Formula; Symmetry; System; Theory; Remark; Result
Si on Hf's site near the interface of monoclinic HfO2(001) on amorphous SiO2; -; 5.8 Å into the monoclinic HfO2 from interface 1, at a site bonded to 7 O, Fermi level at the VBM of monoclinic HfO2, against Si and hcp Hf; HISS; "one site in one model; its depth differs with its charge; a hybrid's energy for a metal is a doubtful reference; not checked against measurements"; formation energy (charge +1) 3.49 eV
aqueous conversion of [LaCl2(OH)(H2O)4] (distorted pentagonal bipyramidal, singlet) to [LaCl2(OH)(H2O)5] (dodecahedral, singlet); -; liquid water as the balancing species; r2SCAN-D4/SMD//B3LYP-D4 with no outer waters; not checked against measurements; standard Gibbs energy change at 25 °C 2.5 kJ/mol
protolysis of Rh(MeCp)(C6H8) with CH3CH2OH in the gas phase, yielding Rh(CH3CH2O)(C6H8) + MeCpH; -; MeCpH: 1-methylcyclopentadiene, chd: 1,3-cyclohexadiene; transition-state theory with Eckart tunneling on ωB97M-V//ωB97X-D3(BJ); this method missed its lab check on rates; "log10 of the rate constant in cm³ molecule⁻¹ s⁻¹ (100 °C, high-pressure limit) -34.0; log10 of the rate constant in cm³ molecule⁻¹ s⁻¹ (200 °C, high-pressure limit) -30.0; log10 of the rate constant in cm³ molecule⁻¹ s⁻¹ (300 °C, high-pressure limit) -27.4; log10 of the rate constant in cm³ molecule⁻¹ s⁻¹ (400 °C, high-pressure limit) -25.6"
α-cristobalite SiO2(101) with a single-silanol density of 4.9 nm⁻²; -; band of the Si-O stretch of OH bonded to Hf and Si (one mode per cell) at the reacting site before the step O-HfCl3* + HCOOH → O-HfCl2(O2CH)* + HCl (earlier: HfCl4 binds at O-H and loses Cl as HCl), 1.6 nm² per periodic cell; rev-vdW-DF2; "such values missed their lab check in r2SCAN+rVV10; less sure, as it couples to atoms that were held"; harmonic wavenumber 799 cm-1
solid C7H20BNOSi (SMILES [BH3-][N+]1([Si](C)(C)C)CCOCC1); -; molecular crystal, space group P21/c, 4 formula units per primitive cell; rev-vdW-DF2; "this method missed its lab check on differences between like compounds; probably too high, as the crystal has no thermal expansion or disorder"; sublimation entropy at 298 K and 1 bar 210 J/(mol K)
β-Ga2O3 (C2/m) with Se on 4.17% of the Ga sites (1.6×10²¹ cm⁻³); -; periodic array of neutral dopants, site beside 4 O, at the undoped r2SCAN lattice, site symmetry m, no spin-orbit coupling; HSE06 on r2SCAN geometries; "not checked against measurements; another form is close in energy, and other methods may prefer it"; "shift of the valence band edge on doping (aligned at the host's cores) 0.008 eV; spectral weight kept by the valence band edge 90 %; share of the valence band edge on Se 0.2 %; spin splitting of the valence band edge (minority minus majority) 0.019 eV; shift of the conduction band edge on doping (aligned at the host's cores) 0.267 eV; spectral weight kept by the conduction band edge 85 %"
unmodified GaN (10-10) surface; -; ordered monolayer of the thiol C12H23F3S (R-SH → RS* + H*, R = 12,12,12-trifluorododecyl, H* on a surface anion); r2SCAN+rVV10 on rev-vdW-DF2 geometries; "not checked against measurements; a small difference, which magnifies errors"; "reaction energy per added molecule (on going from 2.43 to 3.04 per nm², negative if favourable) -4.3 eV; reaction energy per added molecule (on going from 3.04 to 4.06 per nm², negative if favourable) -3.8 eV"
[WOF4(H2O)]⁻ anion in water; -; spin doublet, distorted octahedral coordination; B3LYP-D4/C-PCM with no outer waters; -; "shortest bond length from W to F 1.963 Å; longest bond length from W to F 1.968 Å; bond length from W to oxo 1.714 Å; bond length from W to water 2.383 Å"
amorphous In-Ga-Zn oxide (In:Ga:Zn = 1:4:1); -; "Zn atom (bonded to 4 O; 2.41 Å from the defect) at interstitial H (charge +1; as a hydroxyl; nearest metals Ga at 2.3 Å, Zn at 2.4 Å, Zn at 2.4 Å, Ga at 2.7 Å and Ga at 3.0 Å)"; LAK on r2SCAN geometries; "such values missed their lab check; a learned potential made the glass"; quadrupole coupling C_Q of ⁶⁷Zn 14.3 MHz
a 3-atom Ta cluster on β-Si3N4(10-10) with 4.5 NH2 and 4.5 NH per nm²; -; lowest form found, unreacted with the surface; r2SCAN+rVV10; "this method missed its lab check; rests on an intact structure that is metastable against reacting with the surface; the flat form isn't level"; "binding energy per atom against isolated adatoms (positive if bound) 2.56 eV; energy per atom relative to the bulk metal 3.83 eV; binding energy per atom against free atoms (positive if bound) 4.47 eV"
zinc-blende GaAs; #216; (Be_{Ga}–As_{Ga}) defect complex, charge 0, spin 1/2, about Cs symmetry, nucleus: As with 1 Be at 2.29 Å, 2 Ga at 2.47 Å and 1 As at 2.54 Å, 4.31 Å from the atom with the most spin; r2SCAN on HSE06 geometries; "the isotropic part lacks core polarization; in a test radical the isotropic part was over 25% off the all-electron value"; "isotropic ⁷⁵As hyperfine coupling a 90.6 MHz; axial ⁷⁵As hyperfine coupling b (A∥ = a + 2b) 63.6 MHz"
Ge_P-doped InAlP2 (P-4m2) at 1.56% site fraction, 3.4×10²⁰ Ge/cm³; -; non-SOC calculation, ordered alloy host at its undoped r2SCAN lattice constants, periodic neutral impurity array; LAK on r2SCAN geometries; not checked against measurements; "magnetic moment per dopant 1 μB; magnetic moment on Ge 0.21 μB; magnetic moment on Ge's neighbors 0.14 μB"
interstitial O near the interface of Si2N2O on Si(001); -; 0.3 Å into the Si from interface 2, bonded to 2 Si at charge 0, bonded to 2 Si at charge -2, Fermi level at the VBM of Si, against O2 molecules; HISS; "one site in one model; the defect moves or rebonds away from this site; not checked against measurements"; formation energy (charge -2) -0.04 eV
Pt_1 on clean RuAl(110); -; -; r2SCAN+rVV10; "this method missed its lab check on metal adatoms; the program warned about an electronic state; the slab's magnetism may be an artefact"; adsorption energy from the free atom (negative if bound) -5.842 eV
a-In–Ga–Zn–O with cation ratio In:Ga:Zn = 4:1:1; -; Ga atom (bonded to 4 O at 1.80 to 1.88 Å), undefected host, quenched structure no. 5; HSE06 on r2SCAN geometries; "such values missed their lab check; a learned potential made the glass"; quadrupole coupling C_Q of ⁷¹Ga -18.7 MHz
stibnite Sb2S3; Pnma; Pd on Sb's site, on the 4c site with 5 S neighbours at a mean 2.70 Å, with the pure elements as reservoirs; DFT-HSE06; "a hybrid suits this metal reservoir poorly; not checked against measurements"; "formation energy with Fermi level in mid gap 0.34 eV; most stable charge with Fermi level in mid gap -1 e; formation energy with Fermi level at valence band top (charge +1) 0.43 eV; formation energy with Fermi level at valence band top (charge 0) 0.65 eV; formation energy with Fermi level at valence band top (charge -1) 1.26 eV; formation energy with Fermi level at valence band top (charge -3) 3.94 eV"